DFT results

Crystal  Symmetry  Functional  CIELAB lightness L*  CIELAB a* (+ red, − green)  Yellowness (b*)  C*
Fe2CoGa  F-43m  DFT-r2SCAN  82  -2  5  5